| formula | symmetry | system | method | remark | result |
|---|---|---|---|---|---|
| FeIn2S4 | I-4, No. 82 | (110)-plane biaxial strain: -1% | DFT (PBEsol) | - | volume 23.0 Å³ per atom |
| CrCo2CuN | P4/mmm, No. 123 | - | PBEsol+DMFT | - | largest lasting moment of a d shell in the paramagnet 1.872 μB; largest instantaneous moment of a d shell 2.664 μB; mass enhancement of the quasiparticles 2.853 |
| CaVB3O7 | Cmme, No. 67 | - | PBE+U | - | largest spin moment on one atom 1.910 μB |
| NpGa3 | P4/mmm, No. 123 | +1.5% [110] uniaxial strain | HSEsol | not the ground state | net moment 0.00 μB per atom |